r2SCAN gives Na<sub>4</sub>P<sub>2</sub>O<sub>7</sub> (space group P2<sub>1</sub>2<sub>1</sub>2<sub>1</sub>) (remark: without LO-TO splitting) a top zone-centre optical mode of 1201 cm⁻¹.
r²SCAN+rVV10 gives LiNbF<sub>6</sub> (space group R-3) (remark: without LO-TO splitting) a top zone-centre optical mode of 685 cm⁻¹.
HSE06 gives Li<sub>2</sub>Ti(BO<sub>3</sub>)<sub>2</sub> (space group R-3) (remark: without LO-TO splitting) a top zone-centre optical mode of 1232 cm⁻¹.
r²SCAN+rVV10 gives AgGeBr<sub>3</sub> (space group R3c) (remark: without LO-TO splitting) a top zone-centre optical mode of 200 cm⁻¹.